With DFT-HSE06, we obtain for P on the Si site neighboring a H interstitial defect in 4H-silicon carbide (ground-state structure at each charge state q) (remark: the pair may not be bound; its two charges lie on unlike sites or axes; not checked against measurements) a defect level E(+2/0) − E_v, hydrostatic strain with ΔV/V₀ = -1.5% of 1.346 eV, a defect level E(+2/0) − E_v, hydrostatic strain with ΔV/V₀ = +1.5% of 1.339 eV, a Fermi level above E_V at which the stable charge state changes between +2 and 0, with -2% biaxial strain in the (001) plane of 1.259 eV, an ε(+2/0) − E_VBM for the lowest-energy orientation under [100] uniaxial stress at -1% strain of 1.281 eV and an ε(+2/0) − E_VBM for the lowest-energy orientation under [100] uniaxial stress at +1% strain of 1.316 eV.

Calculations on an O atom (bonded to 1 Ga and 2 Zn at 1.82 to 1.95 Å) in In-Ga-Zn oxide (amorphous, 2:1:2 metal atomic ratio) (melt-quench model no. 2, without defects) with r²SCAN with semicore states (remark: such values missed their lab check; a learned potential made the glass) yield a ¹⁷O NMR quadrupolar coupling parameter C_Q of 4.90 MHz.

With r²SCAN on r²SCAN+rVV10 geometries, we obtain for one triplet O2 molecule in SiO2 in the amorphous state (permeation bottleneck of one glass cell, within a ring comprising 9 silicon and 9 oxygen atoms, nearest atom of the undisturbed matrix 2.25 Å from the centre, shortest contact 2.56 Å, O to O) (remark: not checked against measurements; a learned potential made the glass; the search can miss sites where the gas takes an electron or reacts) a permeation barrier (highest point on the lowest-barrier path through the glass, relative to the free gas) of 0.81 eV and an E_a for diffusion (highest transition state on the easiest route through the glass vs. the most stable site) of 0.92 eV.

With LAK on r²SCAN geometries, we obtain for an H atom (neighbours Zn at 1.69 Å (which has 4 O), Ga at 2.18 Å (4 O); nearest O at 2.23 and 2.27 Å) at interstitial H (charge 0; as H on metal; nearest metals Zn at 1.7 Å, Ga at 2.2 Å, Zn at 2.8 Å, Ga at 2.8 Å and Ga at 3.0 Å) in InGaZnO4 in the amorphous state (remark: a learned potential made the glass; this form is never the stable one in HSE06) a ¹H Fermi contact hyperfine coupling of 815 MHz, a principal value of A(¹H) with the smallest magnitude of 813 MHz, a second-strongest principal hyperfine coupling to the hydrogen-1 nucleus of 815 MHz and a ¹H hyperfine coupling tensor principal component (largest in magnitude) of 818 MHz.

Calculations on a C atom (bonded to 3 H and C) of intact adsorbed BuSH on clean Mo(110) surface (adsorbed at an areal density of 0.89/nm²) with r²SCAN ΔSCF on r²SCAN+rVV10 geometries (remark: not checked against measurements; at best metastable, as a reacted form is lower; the hole is probably overscreened in this small cell) yield a core-level C 1s binding-energy shift (relative to C bonded to 3 H and C in gaseous BuSH, after adding the adsorbate-free surface's work function) of -0.98 eV and a final-state (screening) part of the C 1s shift (relative to C bonded to 3 H and C in gaseous BuSH, after adding the adsorbate-free surface's work function) of -1.67 eV.

With harmonic transition-state theory on r²SCAN+rVV10//rev-vdW-DF2, we obtain for the reaction HCl* → Cl* + H* on Si-terminated ZrSi2(021) (axes c < a < b) (remark: the same calculation in rev-vdW-DF2 missed its lab check on barriers; the saddle is mainly another motion than the bond's breaking) a log10 of the reverse rate constant in s⁻¹ at 300 °C, per site at unit coverages of -5.3 and a common logarithm of the reaction probability per molecule striking the surface from the gas at 300 °C of -0.2.

With ωB97M(2)//PBE0-D3(BJ), we obtain for the gas-phase reaction VF4 → VF3 + F a ΔH_diss(298 K) of the bond of 455.1 kJ mol⁻¹.

Calculations on a freestanding HfO2 membrane with (111) faces and 5 cation layers, derived from the polar oIII polymorph (Pca2_1) (polar direction c, at the film's own equilibrium in-plane lattice, areas of the bulk-truncated cell, no surface passivation) with r²SCAN+rVV10 (remark: not checked against measurements) yield a lower principal in-plane strain from the bulk's lattice (positive if tensile) of -1.27 % and a higher principal in-plane strain from the bulk's lattice (positive if tensile) of -0.99 %.

With rev-vdW-DF2//r²SCAN+rVV10, we obtain for the reaction HBr(g) → HBr(surface, split or whole) on initially bare C-type (bixbyite) In2O3(111) after HBr adsorption to a surface coverage of 1.7 per square nanometer (1.78 nm² surface cell) (remark: not checked against measurements) a cumulative average reaction energy up to this coverage, starting from zero of -2.52 eV and an interval-averaged reaction energy (coverage from 0.6/nm² to the current coverage) of -2.46 eV.

With HSE06 + one-dimensional multiphonon theory, we obtain for B on a lattice site neighboring a Si vacancy in diamond cubic silicon (#227) (spin state with total moment 1 μB for defect charge 0 and 2 μB for defect charge -1) (remark: the spin is unsure; the carrier changes its orbital on the way; from an extrapolated curve; such values missed their lab check badly, and real capture can be far faster) a direct multiphonon electron capture cross-section at 300 K, charge state 0 of 1.2e-15 cm², a direct multiphonon electron capture cross-section at 150 K, charge state 0 of 1.3e-15 cm², a direct multiphonon electron capture cross-section at 450 K, charge state 0 of 1e-15 cm², a direct multiphonon rate coefficient for electron capture at T = 300 K into the defect with initial charge q = 0 of 2.6e-08 cm³/s and an apparent activation energy for thermally activated electron capture, from σ_n(T) near 300 K, capture at charge 0 of -0.01 eV.

Calculations on the etch step *Ru + *O → RuO(g) (the Ru is an adatom, and takes O from the terrace) on Ru(0001) with 1.0 O per nm² on its terrace (1.01 nm² cell) with transition-state theory on RPBE//r²SCAN+rVV10 (remark: not checked against measurements; its electronic state is in doubt; the products lie above the transition state) yield a log10 of the barrier-crossing rate constant in s⁻¹ at 25 °C of 8.1, a log10 of the barrier-crossing rate constant in s⁻¹ at 250 °C of 10.3 and a log10 of the barrier-crossing rate constant in s⁻¹ at 600 °C of 11.5.

Calculations on an unsupported 0.67-nm-thick nanosheet with (111) faces, made of Ir (iridium) (#225) (3 layers of atoms, upper face decorated with ordered fluorine adatoms at an areal density of 7.8 nm⁻²) with DFT-r2SCAN (remark: not checked against measurements) yield a surface binding energy per adsorbed F atom with respect to ½ F2 (negative if favourable, not ZPE-corrected) of -2.58 eV.